DFT results

Task: estimate the DFT-HSE06 result for N on O's site near the interface of amorphous Al2O3 on amorphous InGaZn4O7 (2.3 Å into the amorphous Al2O3 from interface 1, at a site bonded to 4 Al) (remark: one site in one model; includes a wider rearrangement of the stack; not converged with the cell's size; its depth differs with its charge; this method missed its lab check).
Answer: U_eff (q = +3) 0.41 eV, U_eff (q = +2) -0.73 eV and U_eff (q = +1) 0.17 eV

Task: estimate the DFT-HSE06 result for In_As near the HfO2/In-terminated InAs(001) interface (8.2 Å into the InAs from interface 1, the upper cation-terminated (001) face of InAs against HfO2, site bonded to 4 In) (remark: one site in one model; includes a wider rearrangement of the stack; not converged with the cell's size; its depth differs with its charge; this method missed its lab check).
Answer: U_eff (q = +3) -0.27 eV